Calculated properties

| crystal | space group | method | remark | energy of formation [eV per atom] |
|---|---|---|---|---|
| HfS4Sn | I4_1/a, tetragonal | LDA | doubtful: it includes the strain energy of another functional's geometry | -0.99 |
| HfO6Pb2Sn | Pmm2, orthorhombic | r2SCAN | - | -2.24 |
| CO4Sn | P321, trigonal | PBEsol | - | -0.81 |
| Al2BaHfO6 | I-42m, tetragonal | SevenNet-l3i5 (machine-learned potential) | - | -2.88 |
| Al5AsSb4 | P4/mmm, tetragonal | PET-OMAD-S (machine-learned potential) | - | 0.15 |
| As5Ga4In | R3m, rhombohedral | LDA | - | -0.28 |
| CoMnO6Sr3 | R-3c, rhombohedral | PBE+U | - | -2.49 |
| B4Mn3Ta | Pm, monoclinic | PBE | - | -0.45 |
| Ca4NbS8Sb | C2/m, monoclinic | PET-MAD-S 1.6 (machine-learned potential) | - | -1.52 |
| Co2Hg3Tl | Fd-3m, cubic | PBE | - | 0.44 |
| Li3V4FeO12 | C2 | PBE+U | - | -2.34 |
| Ge2PbSi | Cm, monoclinic | PBEsol | - | 0.23 |